First-principles data

| crystal | symmetry | case | method | remark | result |
|---|---|---|---|---|---|
| monoclinic LaNiAl intermetallic | P2₁/c, no. 14 | Zn incorporated on the Al sublattice (Zn_Al), 1 in 8 | DFT-HSE06 | - | density of states within about 0.4 eV of the Fermi level 0.426 states/eV per atom |
| hexagonal TaPd₃ intermetallic | P6₃/mmc, no. 194 | - | LAK | - | density of states within about 0.4 eV of the Fermi level 0.447 states/eV per atom |
| Sc2Mn3ZnCd3 | Cm | - | DFT-r2SCAN | - | density of states within about 0.4 eV of the Fermi level 0.641 states/eV per atom |
| monoclinic Fe₂Ga intermetallic | P2₁/m, no. 11 | - | DFT-PBEsol | doubtful: it relaxed to a cell whose proportions differ from the given one's by over 8% | density of states within about 0.4 eV of the Fermi level 0.772 states/eV per atom; spin polarisation near the Fermi level -39.51 %; largest spin moment on one atom 2.341 μB |
| tetragonal Hf₂PdAg₃ intermetallic | P4mm, no. 99 | neutral Ag antisite on the Hf site (Ag_Hf) (next to 9 Ag and 1 Pd), 24-atom cell | DFT-PBEsol | - | density of states within about 0.4 eV of the Fermi level 0.419 states/eV per atom |
| rhombohedral Hf₃ZrTiN₅ (hafnium zirconium titanium nitride) | R3m, no. 160 | neutral Zr vacancy defect (Vac_Zr), 40-atom cell | DFT-r2SCAN | - | density of states within about 0.4 eV of the Fermi level 0.287 states/eV per atom |
| cubic Sr₆TaO₈ (strontium tantalum oxide) | Fm-3m, no. 225 | - | DFT-PBEsol | - | density of states within about 0.4 eV of the Fermi level 0.307 states/eV per atom |
| rhombohedral Ca₂PtSi (calcium platinum silicide) | R3m, no. 160 | - | DFT-r2SCAN | - | density of states within about 0.4 eV of the Fermi level 0.618 states/eV per atom |
| trigonal HfCo₆Ge₄Si₂ | P312, no. 149 | Ga incorporated on the Ge sublattice (Ga_Ge) (site 1 of 3), 1 in 12 | DFT-r2SCAN | doubtful: the cells may differ in a second way, such as a distortion that only some of them made, so their differences needn't come from the stated change | density of states within about 0.4 eV of the Fermi level 0.525 states/eV per atom |
| orthorhombic plutonium monosilicide (PuSi) | Pnma, no. 62 | - | LDA (VWN) | - | density of states within about 0.4 eV of the Fermi level 2.884 states/eV per atom; spin polarisation near the Fermi level 80.00 %; largest spin moment on one atom 4.956 μB |
| trigonal HfNbCN | P3m1, no. 156 | neutral C vacancy defect (Vac_C) (next to 6 Nb), 32-atom cell | DFT-PBEsol | - | density of states within about 0.4 eV of the Fermi level 0.363 states/eV per atom |
| Ir2RhCo4Ni | P4/mmm | neutral Ir vacancy (next to 8 Co and 4 Ni), 32-atom cell | DFT-r2SCAN | - | density of states within about 0.4 eV of the Fermi level 0.921 states/eV per atom; spin polarisation near the Fermi level -50.02 %; net spin moment of the cell 45.57 μB; largest spin moment on one atom 2.192 μB |
| SrAu2Ga | P63/mmc | - | DFT-HSE06 | - | density of states within about 0.4 eV of the Fermi level 0.386 states/eV per atom |
| trigonal Au₇CuSn₈ intermetallic | P-3m1, no. 164 | neutral Au antisite on the Sn site (Au_Sn) (site 3 of 4), 48-atom cell | DFT (LDA) | - | density of states within about 0.4 eV of the Fermi level 0.346 states/eV per atom |
| orthorhombic MnAu₃Cu₄ intermetallic | Pmma, no. 51 | Fe incorporated on the Mn sublattice (Fe_Mn), 1 in 4 | DFT-r2SCAN | - | density of states within about 0.4 eV of the Fermi level 0.351 states/eV per atom; spin polarisation near the Fermi level -19.91 %; net spin moment of the cell 16.3 μB; largest spin moment on one atom 4.216 μB |
| tetragonal TiRh₂Ni intermetallic | P4/mmm, no. 123 | Fe incorporated on the Ni sublattice (Fe_Ni), 1 in 8 | HISS | doubtful: it relaxed to a cell whose proportions differ from the given one's by over 8% | density of states within about 0.4 eV of the Fermi level 0.260 states/eV per atom; spin polarisation near the Fermi level -33.35 %; net spin moment of the cell 15.8 μB; largest spin moment on one atom 3.781 μB |